Calculated properties

NbSiAs (P4/nmm) / DFT (r2SCAN) / ρλ product along the least favorable axis 57.7 ×10⁻¹⁶ Ω m²
Fr3VOF5 (I4mm) / r2SCAN+U / Weiss temperature -0.19 K
Cr<sub>2</sub>PdPt<sub>5</sub> (Pbam, orthorhombic) / DFT (r2SCAN) / net spin moment 0.00 μB/atom
La<sub>2</sub>Au<sub>4</sub>AlGe<sub>3</sub> (P-4m2, tetragonal) / DFT (r2SCAN) / 5d orbital population per La atom (occupied states) 2.2 / centroid of the occupied La 5d PDOS (E<sub>F</sub> = 0) -2.68 eV / 4f orbital population per La atom (occupied states) 0.2 / centroid of the occupied La 4f PDOS (E<sub>F</sub> = 0) -1.93 eV / 5d orbital population per Au atom (occupied states) 9.5 / centroid of the occupied Au 5d PDOS (E<sub>F</sub> = 0) -5.45 eV